Computed values

Task: estimate the GGA-PBEsol result for CNNbW (11-20) (space group P3m1, trigonal) (slab thickness = 7.3 Å).
Answer: electronic density of states near the Fermi level (within about 0.2 eV) 0.574 states/eV per atom

Q: What does GGA-PBE give for C3Hf2Ti (10-10) (space group P-3m1, trigonal) (slab thickness = 11.1 Å)?
A: The electronic density of states near the Fermi level (within about 0.2 eV) is 0.446 states/eV per atom.

Task: estimate the rSCAN result for a (111) slab of Cd (around 13 Å in thickness).
Answer: electronic density of states near the Fermi level (within about 0.2 eV) 0.349 states/eV per atom

Task: estimate the GGA-PBE result for rocksalt BiLu (001) (slab thickness = 9.3 Å) (remark: doubtful).
Answer: electronic density of states near the Fermi level (within about 0.2 eV) 0.122 states/eV per atom

Q: What does GGA-PBEsol give for CNTiV (11-20) (space group R3m, rhombohedral) (slab thickness = 4.4 Å)?
A: The electronic density of states near the Fermi level (within about 0.2 eV) is 0.527 states/eV per atom.

Task: estimate the GGA-PBEsol result for the (11-20) surface of NbCu (space group P63/mmc) (6.0 Å film).
Answer: electronic density of states near the Fermi level (within about 0.2 eV) 1.091 states/eV per atom

Q: What does DFT-LDA give for a (010) slab of FeSb2 (approximately 13 Å thick, with P on the outermost Sb sites)?
A: The electronic density of states near the Fermi level (within about 0.2 eV) is 0.652 states/eV per atom, the spin polarization near the Fermi level is -19.84 % and the maximum site-projected spin moment is 0.661 μB.

Task: estimate the optB86b-vdW result for a (111) film of W (about 7 Å thick, with Nb for the outermost W) (remark: doubtful).
Answer: electronic density of states near the Fermi level (within about 0.2 eV) 0.658 states/eV per atom

Task: estimate the DFT-LDA result for B2 CoFe (110) (slab thickness = 11.9 Å).
Answer: electronic density of states near the Fermi level (within about 0.2 eV) 0.714 states/eV per atom and maximum site-projected spin moment 2.860 μB

Q: What does GGA-PBEsol give for HfN2W (11-20) (space group P-6m2, hexagonal) (slab thickness = 7.4 Å)?
A: The electronic density of states near the Fermi level (within about 0.2 eV) is 0.571 states/eV per atom.

Task: estimate the GGA-PBE result for L12 Al3Li (111) (slab thickness = 11.6 Å) (remark: doubtful).
Answer: electronic density of states near the Fermi level (within about 0.2 eV) 0.395 states/eV per atom

Task: estimate the revPBE result for S2SnTe2W (110) (space group Imm2, orthorhombic) (slab thickness = 16.1 Å).
Answer: electronic density of states near the Fermi level (within about 0.2 eV) 0.263 states/eV per atom